Simulation summary

rearranged amorphous SiO₂ with free OH, then modified by adding 5.5 HF per nm², recoil ejection of OSiF2(OH) from the surface, T = 0 K, supercell area 1.45 nm², one trajectory following a 14.4 eV outward normal recoil of the whole OSiF₂(OH) species, with its O atom 2.54 Å deeper than the topmost atom and 1 O–Si bond to the surface / r²SCAN molecular dynamics (remark: a learned potential made the glass) / upward displacement of the OSiF₂(OH) after 134.36 fs 3.52 Å / upward displacement of the OSiF₂(OH) after 166.43 fs 4.01 Å / upward displacement of the OSiF₂(OH) after 203.07 fs 4.52 Å
amorphous In-Ga-Zn oxide (In:Ga:Zn = 2:1:2), O atom (bonded to 2 In and 1 Zn; 3.92 Å from the defect) at an O vacancy with one H 2.2 Å away (charge -1; as H on metal; the missing O was bonded to 1 In and 3 Zn; the metals nearest to the vacant site are Zn at 1.5 Å, In at 1.9 Å, Zn at 2.4 Å, Zn at 2.5 Å and Zn at 3.7 Å) / r²SCAN (remark: not checked against measurements; a learned potential made the glass; metals trap two of the electrons, and in HSE06 such forms are almost never as stable as charge +1; without the cell's charged background, about 0.2 eV higher per unit of positive charge; with the core hole its sign may differ) / initial-state O 1s core-level binding energy shift relative to the O average in the defect-free film 0.05 eV / initial-state contribution to the O 1s binding energy shift, referenced to the same atom with no defect present 0.07 eV
β-Si3N4(0001) with 6.0 NH2 and 6.0 NH per nm², band of the antisymmetric N-H stretch of NH2 bonded to Si (one mode per cell) at the reacting site after the step Ru(chd)(CO)3 → Ru(chd)(CO)2* + CO (chd = 1,3-cyclohexadiene), 1.5 nm² cell / rev-vdW-DF2 (remark: not checked against measurements; the product may have lower forms) / IR band intensity per simulation cell (electric field along the surface normal) 0.5 km/mol
monoclinic hafnium oxide in P2₁/c, no. 14, La(Hf)–Nb(Hf) pair, charge +1, spin 1/2, about C1 symmetry, nucleus: Hf with 7 O at 2.03 to 2.28 Å, 2.21 Å from the atom with the most spin / DD-PBE0 on HSE06 geometries (remark: the isotropic part lacks core polarization) / isotropic component of the ¹⁷⁷Hf hyperfine tensor 2.20 MHz / ¹⁷⁷Hf dipolar HFC A_dip (A∥ = A_iso + 2A_dip) 2.85 MHz
Ru(dmbd)(CO)3 adsorbed on Ru(10-15) precovered with 5.9 NH per nm², 1.69 nm² cell, dmbd: 2,3-dimethylbutadiene / r²SCAN+rVV10//rev-vdW-DF2 (remark: the same calculation in rev-vdW-DF2 missed its lab check on clean surfaces; the layer rearranges into a higher form than its reference, and a lower one may exist; an adsorbed state may be short-lived; it may split as it lands; the search may have missed a lower arrangement of the layer) / weakening of adsorption relative to the clean surface (positive if weaker) 2.04 eV
EtSH adsorbed on GaN(10-10), with one NH2 on each top Ga and one H on each top N, molecular adsorbate, areal density 1.01 nm⁻² / HSE06-D3//r²SCAN+rVV10 (remark: not checked against measurements) / ΔE_ads (negative means binding) -0.55 eV
α-alumina, Mg(Al)–Hᵢ pair, overall spin moment 2 μB when the defect charge is +2, 1 μB when it is +1 / DD-r²SCAN (remark: it has rearranged away from the named sites; one charge is never the lowest (negative U); such values missed their lab check) / reorganization energy in charge state +2, from the optimized geometry of charge state +1 1.58 eV / S_HR in charge state +2, from the geometry of charge state +1 23 / effective phonon energy ħΩ in charge state +2, along the +2/+1 configuration coordinate 60 meV / reorganization energy in charge state +1, from the optimized geometry of charge state +2 1.68 eV / S_HR in charge state +1, from the geometry of charge state +2 24 / effective phonon energy ħΩ in charge state +1, along the +2/+1 configuration coordinate 64 meV
surface reaction SiH₂I₂(ads) → SiH₂I(ads) + I(ads) on Ni/Si-terminated NiSi(111) initially covered with CO at 8.6 per nm², 1.16 nm² surface supercell / harmonic transition-state theory on r²SCAN+rVV10//rev-vdW-DF2 (remark: the same calculation in rev-vdW-DF2 missed its lab check on clean surfaces' barriers; the surface itself rearranges; it may split as it lands; the layer rearranges into a higher form than its reference, and a lower one may exist) / log10(k_f/s⁻¹) at 200 °C -13.9 / log10(k_f/s⁻¹) at 300 °C -9.3 / log10(k_f/s⁻¹) at 400 °C -6.1
HfZrO4 in Pc, S on O's site, on the O site with 2 Hf + 2 Zr neighbours at a mean 2.19 Å, net spin 1 μB at charge +5 and 0 μB at charge +4, in a metastable form at charge +4 / DD-r²SCAN (remark: it has rearranged away from the named sites; one charge is never the lowest (negative U); an unsure charge correction; one vibration describes it poorly; a lower structure may be missing; such values missed their lab check) / S_HR in charge state +5, from the geometry of charge state +4 42 / effective phonon energy ħΩ in charge state +5, along the +5/+4 configuration coordinate 33 meV / S_HR in charge state +4, from the geometry of charge state +5 65 / effective phonon energy ħΩ in charge state +4, along the +5/+4 configuration coordinate 34 meV / PL band width W(0 K) for electron capture by the +5 state 0.46 eV
a-InGaZnO₄ (cooling rate 3 K/ps), O atom (bonded to 2 Ga and 2 Zn; 2.78 Å from the defect) at interstitial H (charge -1; as a hydroxyl; nearest metals Ga at 2.4 Å, Ga at 2.4 Å, Zn at 2.6 Å, Ga at 3.2 Å and Ga at 3.3 Å) / r²SCAN (remark: not checked against measurements; a learned potential made the glass; it may ionize in a larger cell; metals trap two of the electrons, and in HSE06 such forms are almost never as stable as charge +1; without the cell's charged background, about 0.2 eV higher per unit of positive charge; with the core hole its sign may differ) / initial-state O 1s core-level binding energy shift relative to the O average in the defect-free film 0.08 eV / initial-state contribution to the O 1s binding energy shift, referenced to the same atom with no defect present 0.05 eV
hydroxylated wurtzite ZnO(10-10) with 3.0 terminal OH, 3.0 bridging OH and 3.0 H₂O per nm², reaction O-H* + Ta(NMe2)5 → O-Ta(NMe2)4* + HNMe2 (first ligand exchange), surface cell area 1.34 nm² / r²SCAN+rVV10 (remark: crowded by its periodic images) / Bader charge of reacting H (TS) 0.57 e / Bader charge of reacting Ta (TS) 2.74 e / Bader charge of reacting N (TS) -1.21 e
HCOO adsorbed on the Mo(110) surface precovered with 1.7 × 10^14 C₆H₆/cm², 1.75 nm² surface supercell / r²SCAN+rVV10//rev-vdW-DF2 (remark: the same calculation in rev-vdW-DF2 missed its lab check on clean surfaces) / formation energy (gas-phase references: H₂O, CH₄, H₂) -0.15 eV
reaction SiH3Cl* → SiH3* + Cl* on Si-terminated IrSi(011) (axes b < a < c) precovered with 4.4 PF3 per nm², 1.57 nm² surface supercell / harmonic transition-state theory on r²SCAN+rVV10//rev-vdW-DF2 (remark: the same calculation in rev-vdW-DF2 missed its lab check on clean surfaces' barriers; only an estimate, as no saddle converged) / log10(k_f/s⁻¹) at 200 °C 8.3 / log10(k_f/s⁻¹) at 300 °C 8.6 / log10(k_f/s⁻¹) at 400 °C 8.8 / log10(reaction probability per collision from the gas) at 300 °C, site blocking by the layer ignored -4.0
free-standing (-111) slab of monoclinic (P21/c) HfO₂ with 6 cation layers, 2 H₂O on each face, 2 Gd_Hf + 1 V_O per 44 Å² cell, dopants in the surface cation layer / PBEsol on r²SCAN+rVV10 geometries (remark: the same calculation in r2SCAN+rVV10 missed its lab check) / segregation energy (mid-film reference, negative values favorable) -0.931 eV per Gd
wurtzite AlN in P63mc, Ga on Al's site next to Ge on Al's site, charge 0, spin 1/2, about Cs symmetry, nucleus: N with 3 Al at 1.86 to 1.90 Å and 1 Ge at 1.97 Å, 1.97 Å from the atom with the most spin, mean of 2 alike / HSE (remark: this charge is never the stable one) / isotropic hyperfine parameter A_iso of ¹⁴N 79.1 MHz / ¹⁴N anisotropic hyperfine constant b (A∥ = a + 2b) 6.29 MHz / e²Qq/h (¹⁴N) 1.44 MHz / η 0.13 / Voronoi spin population of the atom 0.146 electrons / atomic s spin population ρ_s (PAW sphere) 0.026 electrons
In-Ga-Zn oxide (amorphous, 5:1:6 metal atomic ratio), O atom (bonded to 1 In and 3 Zn; 2.93 Å from the defect) at interstitial H (charge -1; as a hydroxyl; nearest metals Zn at 2.6 Å, In at 2.7 Å, Ga at 2.8 Å, In at 2.9 Å and In at 2.9 Å) / r²SCAN (remark: such values missed their lab check; a learned potential made the glass; it may ionize in a larger cell; metals trap two of the electrons, and in HSE06 such forms are almost never as stable as charge +1) / nuclear quadrupole coupling constant C_Q of ¹⁷O 1.33 MHz / quadrupole asymmetry parameter η 0.87
4H-silicon carbide, Y(Si) center, 1×10²⁰ neutral defects per cm³ on Si k sites of the 4H polytype, 1 unpaired electron each, orientationally averaged / HSE06 (partly with r²SCAN force constants) + T-matrix and Boltzmann transport (remark: the same calculation in r2SCAN missed its lab check; leaves out scattering by the defect's spin or reorientation; rough, as its electronic state depends on the k-points) / LTC at room temperature with the defect modelled solely by its mass difference ΔM 212 W/mK / lattice thermal conductivity at room temperature with defect scattering from force-constant changes only 176 W/mK
the reaction Ni(CH2CHCH2)2* → Ni(CH2CHCH2)(CH2CHCH)* + H* on Al/Ni-terminated NiAl(110) precovered with 6.4 CH3 per nm², 0.94 nm² cell / optB88-vdW//rev-vdW-DF2 (remark: the same calculation in rev-vdW-DF2 missed its lab check on clean surfaces' barriers; the barrier may be far too high, as the path may not begin at the reactant's lowest pose) / barrier height from the adsorbed reactant to the transition state 1.32 eV / transition-state energy referenced to the vapour-phase reactant 0.53 eV
P absorbed interstitially just under the Si-terminated (112) surface of WSi₂ (tetragonal), 1.2 phosphorus atoms per nm², in the most stable of the sites lying 2.15 to 4.3 Å under the surface / RPBE on rescaled rev-vdW-DF2 geometries (remark: the same calculation in rev-vdW-DF2 missed its lab check on pure metals; metastable, as a structure with a displaced host atom lies over 1 eV lower) / formation energy of absorbed P from gas-phase PH₃ with 3/2 H₂(g) as by-product (negative means exothermic) 5.73 eV / energy relative to adsorbed P 6.47 eV
oxygen vacancy (V_O) in the vicinity of the β-Ga₂O₃(-201)/amorphous SiO₂ interface, 5.1 Å into the amorphous SiO2 from interface 1, total charge 0, reaction: Si-Si + a free H atom → Si• + H-Si, or a bridge of H / r²SCAN+rVV10 (remark: one path at one site in one model; not checked against measurements) / backward barrier 1.28 eV
the reaction BH3* → BH2* + H* on Ir(211) precovered with 1.6 hfac per nm², 1.82 nm² cell, hfac: hexafluoroacetylacetonate / harmonic transition-state theory on r²SCAN+rVV10//rev-vdW-DF2 (remark: the same calculation in rev-vdW-DF2 missed its lab check on clean surfaces' barriers; an adsorbed state may be short-lived; no saddle, as the path falls straight to the products; may be too fast, as any rise to the separated fragments isn't counted; a reactant or product has no intact minimum; further bonds break past the saddle) / log10 of the backward rate constant in site⁻¹ s⁻¹ at 300 °C and unit coverages 11.8
amorphous In-Ga-O with In:Ga = 1:2, O atom (neighbours Ga at 1.80 Å (which has 4 O), Ga at 1.92 Å (4 O), In at 2.22 Å (6 O); 3.12 Å from the defect) at an O vacancy (charge 0; the missing O was bonded to 3 Ga; nearest metals Ga at 1.5 Å, Ga at 1.6 Å, Ga at 2.6 Å, In at 3.1 Å and Ga at 3.4 Å), broadening width 1 eV, energies corrected to reproduce the experimental peak in ZnO / r²SCAN with half a core hole (remark: such values missed their lab check; a learned potential made the glass) / leading-edge position of the O K-edge XAS at σ_abs = 0.25 Mb 532.43 eV / centre of gravity of the oxygen K-edge X-ray absorption spectrum over 528–548 eV 539.01 eV / O K-edge XANES peak energy (peak 1 of 3) 534.4 eV / O K-edge NEXAFS peak energy (2nd peak out of 3) 539.2 eV / energy of the 3rd of 3 absorption maxima at the oxygen K edge 546.7 eV
CH₂NH₂* → CHNH₂* + H* on Al/Cu-terminated η2-CuAl(001) (axes b < c < a) / RPBE//rev-vdW-DF2 (remark: not checked against measurements) / reaction energy with each species adsorbed separately 0.92 eV
near-interface Si vacancy with added H at Si₄O₅N₂ on Si(001), 1.0 Å from interface 1 on the Si side / HSE (remark: one site in one model; the defect moves or rebonds away from this site; this method missed its lab check) / a_iso (29Si, atom with the most spin, q = 0) -262.8 MHz